First-principles data

zinc-blende GaP (F-43m), sulfur-vacancy pair (S_P–V_Ga), charge -2, atom: P with 3 Ga at 2.31 to 2.32 Å, 2.1 Å from the defect; HSE06 ΔSCF on r2SCAN geometries (remark: such values missed their lab check, which had only other elements; one k-point can split like atoms by about 0.3 eV); core-level P 2p binding-energy shift (relative to the perfect crystal) -1.43 eV